Computed values

* In2GeSTe2 (I4mm): DFT-PBEsol volume 25.8 Å³/atom